Computed values

Q: What does DD-PBE0 on HSE06 geometries give for the lanthanum-vacancy pair (La_Zr–Va_O) in baddeleyite (O2Zr) (charge 0, spin 1/2, on the O site with 3 Zr at a mean 2.09 Å, about C1 symmetry, nucleus: O with 4 Zr at 2.15 to 2.33 Å, 2.15 Å from the atom with the most spin)?
A: The isotropic ¹⁷O hyperfine coupling a is -9.37 MHz, the axial ¹⁷O hyperfine coupling b (A∥ = a + 2b) is -4.62 MHz, the quadrupole coupling eQVzz/h of ¹⁷O is 0.50 MHz and the net spin on the atom (in its Voronoi cell) is 0.078 electrons.

Q: What does r2SCAN on HSE06 geometries give for the carbon-oxygen pair (C_B–O_N) in c-BN (charge +1, spin 1/2, about C3v symmetry, nucleus: O with 3 B at 1.53 Å, part of the defect, 2.16 Å from the atom with the most spin) (remark: in a test radical the isotropic part was over 25% off the all-electron value)?
A: The isotropic ¹⁷O hyperfine coupling a is -111 MHz and the axial ¹⁷O hyperfine coupling b (A∥ = a + 2b) is -13.4 MHz.

Task: estimate the r2SCAN on HSE06 geometries result for the gallium-nitrogen pair (Ga_Zn–N_O) in wurtzite OZn [P63mc] (charge +1, spin 1/2, about Cs symmetry, nucleus: O with 1 Ga at 1.88 Å and 3 Zn at 2.02 to 2.04 Å, 3.03 Å from the atom with the most spin) (remark: in a test radical the isotropic part was over 25% off the all-electron value).
Answer: isotropic ¹⁷O hyperfine coupling a -1.20 MHz and axial ¹⁷O hyperfine coupling b (A∥ = a + 2b) -2.67 MHz

Q: What does r2SCAN on HSE06 geometries give for Y on Al's site next to a vacancy of O in alpha-Al2O3 [R-3c] (charge +1, spin 1/2, about C1 symmetry, nucleus: O with 4 Al at 1.88 to 2.09 Å, 1.94 Å from the atom with the most spin) (remark: in a test radical the isotropic part was over 25% off the all-electron value)?
A: The isotropic ¹⁷O hyperfine coupling a is -19.9 MHz and the axial ¹⁷O hyperfine coupling b (A∥ = a + 2b) is -4.29 MHz.